compound; symmetry; method; result; observed
MoPb2; P6222; DFT (PBEsol); "density 13.12 g/cm³; mean distance to the nearest neighbour 2.959 Å; lattice constant a 5.438 Å; lattice constant c 7.567 Å; mean distance from the Pb site to its 10 nearest neighbours 3.075 Å"; -
monoclinic hafnia; P2₁/c; HSE06@PBE; calculated band gap 5.86 eV; band gap 5.8 eV (monoclinic)